Calculations on the gas-phase reaction Si(NMe2)3(NEt2) → Si(NHEt)(NMe2)3 + C2H4 with PBE0-D3(BJ) (remark: not checked against measurements) yield a ΔH_rxn at 298 K of 87.4 kJ mol⁻¹ and a molar reaction entropy Δ_rS_m at 298 K and 1 bar of 173 J/(mol K).
With PBEsol + Boltzmann transport with a constant mean free path, we obtain for SnNbS2 (tin niobium sulfide) (P63/mmc) (r2SCAN structure) (remark: not checked against measurements) a relative resistivity change in a transverse magnetic field (orbital effect, averaged over three axes, B times mean free path of 100 T nm) of 1.5 %, a relative resistivity change in a transverse magnetic field (orbital effect, averaged over three axes, B times mean free path of 1000 T nm) of 23 %, an orbital Δρ/ρ (B ∥ I, three-axis average, Bℓ = 100 T nm) of 0.64 % and an orbital Δρ/ρ (B ∥ I, three-axis average, Bℓ = 1000 T nm) of 4.5 %.
With PBEsol + Landauer transport, we obtain for the asymmetric 43.2° grain boundary (5 -8 4)/(-10 -2 1) (Σ35) in fcc Ir (remark: the same calculation in r2SCAN missed its lab check; a form of nearly equal energy has another resistance) an area-normalized resistance of 0.622 fΩ m², a mean electron reflection probability for incidence from the (5 -8 4) grain of 55.0 %, a mean electron reflection probability for incidence from the (-10 -2 1) grain of 56.2 % and a conductance per area from the Landauer formula of 0.8941 ×10¹⁵ S/m².
Calculations on the gas-phase dissociative electron attachment e⁻ + NiCl2(NMe3) → NiCl2⁻ + NMe3 with B2GP-PLYP-D3(BJ)//ωB97X-D3(BJ) (remark: not checked against measurements) yield a thermodynamic energy threshold E_thr at 0 K of -1.95 eV.